Within r2SCAN, triclinic LiNb₆O₁₂ (space group P1̄, triclinic) is found to have a B0 of 216 GPa.

Within r2SCAN, trigonal NaLa₂Lu₃ (space group P3̄m1, trigonal) is found to have a shear modulus G of 13 GPa and an E-modulus of 34 GPa.

Within r2SCAN+rVV10, monoclinic In₂₅Se₂₄ (space group Cm, monoclinic) is found to have a ΔHf of -0.6 eV/atom.

Pb2BiTe4 (space group R-3m) was studied in r2SCAN+rVV10, where its net magnetization equals 0.0 Bohr magnetons per atom.

orthorhombic VRh₄Zn₅ (space group Cmmm, orthorhombic) was studied in r2SCAN, where its volume equals 13 Å³/atom.

MgGa2Te4 (space group I-4) was studied in the study of doping limits (r2SCAN, against HSE06's band edges), where its p-type Fermi-level pinning energy above the valence-band maximum equals 0.67 eV, its n-type Fermi-level pinning position below the conduction band edge equals 0.68 eV and its minimum of the electron and hole doping limits equals 0.67 eV.

tetragonal Li₄Be₃ZnSb₄ (space group I4̄2m, tetragonal) was studied in HSE06, where its theoretical band gap equals 1.4 eV.

Within r2SCAN, cubic Co₂GaAl (space group Fm3̄m, cubic) is found to have a ρ of 7.74 g/cc, a decomposition energy ΔEd (compound minus competing phases) of 2 meV/atom, an E_coh of 4.33 eV/atom and a DOS at the Fermi level of 0.21 per eV per atom.

Within r2SCAN, a hexagonal ScNi₃Cu₂(112̄0) slab (space group P6₃mc, hexagonal) (no spin) is found to have a surface energy per unit area of 2.0 J/m2.

tetragonal NbNi₅Zn₂Sb₂ (space group I4/mmm, tetragonal) was studied in r2SCAN, where its theoretical band gap equals 0.0 eV.

Within PBEsol, H in an interstitial position in tetragonal ReAlSi (space group I4mm, tetragonal) (remark: may include the filling of a band) is found to have a binding energy for single-H insertion of -1.21 eV.

orthorhombic SrZn₃Al₂ (space group Cmmm, orthorhombic) was studied in r2SCAN, where its theoretical band gap equals 0.0 eV.

The (211) face of monoclinic Ca₃SiO₄(O₂) (space group C2/c, monoclinic) was studied in HSE06, as a correction to r2SCAN+rVV10 (remark: about 0.4 eV less on a face of like energy), where its HSE06 ionization potential equals 5.58 eV and its HSE06 electron affinity equals -0.26 eV.

orthorhombic ScZr₂N₃ (space group Pnma, orthorhombic) was studied in r2SCAN, where its net magnetization equals 0.0 Bohr magnetons per atom.

Within r2SCAN, tetragonal NaMn₇Ir₆As (space group P4/nmm, tetragonal) is found to have a ΔHf of -0.5 eV/atom.

rhombohedral rubidium hexafluoroarsenate (space group R3̄m, rhombohedral) was studied in r2SCAN, where its flatness of the minimum-surface-energy crystal shape equals 1 and its elongation of the equilibrium crystal shape equals 1.12.

rhombohedral Mg₃WO₆ (space group R3̄, rhombohedral) was studied in HSE06, where its theoretical band gap equals 4.8 eV.

Within HSE06, cubic Cu₄TiS₄ (space group P4̄3m, cubic) is found to have a theoretical band gap of 2.5 eV.

hexagonal Ta₄Si₃N₈ (space group P6₃/mmc, hexagonal) was studied in TASK, where its theoretical energy difference ΔEg between the smallest direct and fundamental band gaps in TASK equals 0.23 eV.

Within DD-RSH-CAM with spin-orbit coupling, rhombohedral LiZn₂PSe (space group R3m, rhombohedral) is found to have a theoretical band gap of 2.6 eV.

trigonal Si₃₀BC₂₈N (space group P3, trigonal) (temperature: 300, carriers: electrons, doping: 19) was studied in AMSET in r2SCAN, where its AMSET-calculated electron mobility μe at 300 K equals 1300 cm² V⁻¹ s⁻¹, its thermoelectric power from AMSET for 10¹⁹ electrons/cm³ at 300 K equals -314 μV K⁻¹ and its (S²σ)_max (n-type, T = 300 K, AMSET) equals 26.7 μW/(cm K²).

orthorhombic Ta₁₄NbSn (space group Cmmm, orthorhombic) was studied in r2SCAN, where its B0 equals 195 GPa.

Within r2SCAN+rVV10, tetragonal Sr₂InSb₂F (space group P4₂/mcm, tetragonal) is found to have a net magnetization of 0.0 Bohr magnetons per atom.

Within DD-RSH-CAM with spin-orbit coupling, triclinic Rb₂MgZn₂Si₂H₁₀ (space group P1̄, triclinic) is found to have a theoretical band gap of 5.6 eV.

triclinic Ca₂Ni₅O₁₂ (space group P1̄, triclinic) was studied in r2SCAN+U+rVV10, where its ρ equals 4.45 g/cc and its decomposition energy ΔEd (compound minus competing phases) equals 74 meV/atom.

tetragonal lithium strontium orthosilicate (space group I4̄2m, tetragonal) was studied in HSE06, where its theoretical band gap equals 6.9 eV.

Within r2SCAN, tetragonal ScRu₂Si₂ (space group I4/mmm, tetragonal) is found to have a shear modulus G of 72 GPa and an E-modulus of 190 GPa.

Within r2SCAN+rVV10, hexagonal molybdenum tetraboride (space group P6₃/mmc, hexagonal) is found to have a volume of 8 Å³/atom.

Within PBEsol, cubic LiTi₄S₈ (space group F4̄3m, cubic) is found to have a ρ of 3.14 g/cc, a decomposition energy ΔEd (compound minus competing phases) of 42 meV/atom and a DOS at the Fermi level of 0.44 per eV per atom.

tetragonal Ta₆NbPdSe (space group P4/nmm, tetragonal) was studied in rev-vdW-DF2, where its ΔHf equals -0.2 eV/atom.

Within r2SCAN, a hexagonal MgTiO₂(0001) slab (space group P6̄m2, hexagonal) is found to have a vacuum work function of 4.2 eV.

Within r2SCAN, TiSe2S (space group P21/m) is found to have a ΔHf of -1.0 eV/atom.